Simulation summary

DFT-r2SCAN predicts that tetragonal TiRhNi₂ (I4/mmm, tetragonal) (4.5 GPa) has a lowest optical-branch frequency at the BZ center (negative for an imaginary mode) of 172.7 1/cm.
rVV10 predicts that monoclinic ordered ScBr₂I₀.₅Cl₀.₅ (Cm, monoclinic) has an enthalpy of formation of -2.01 eV/atom.